{"formula": "Sn4 cluster adsorbed on monolayer WSe2", "case": "most stable horizontal arrangement", "xc": "r2SCAN+rVV10", "remark": "the flat form isn't level", "minimum intra-cluster Sn-Sn bond length [Å]": 2.81, "shortest interatomic distance to Se in the surface [Å]": 2.96, "Q_Bader of the cluster [e]": 0.14, "total Hirshfeld spin moment of the cluster [Bohr magnetons]": 0.0, "cluster/support interaction energy with the isolated cluster kept at its adsorbed geometry (positive for attraction) [eV]": 0.89}
{"formula": "amorphous HfO2 with 6.7 OH per nm²", "case": "reaction HfCl4 → HfCl3* + Cl* at a full inhibitor layer of trimethoxy(propyl)silane (bound by Si(nPr)(OMe)3 + H* → SiC5H13O2* + CH4O; 2.5 per nm²), 1.19 nm² cell, gas at 10 Pa", "xc": "transition-state theory on r2SCAN+rVV10", "remark": "not checked against measurements; from a constrained structure, not a true saddle; one patch of a glass that a learned potential made; the top may be a constrained point on the way into the layer; with estimated vibrations", "Arrhenius activation energy for reaction from the adsorbed state (250 °C) [eV]": 0.69, "log10 of the forward prefactor in s⁻¹ at 250 °C, with the adsorbed state as the initial state": 13.5, "log10 of the forward rate constant from the adsorbed state (s⁻¹) at 250 °C": 6.8, "log10 of forward reaction events per site per second at 250 °C, disregarding the reverse reaction": 3.1}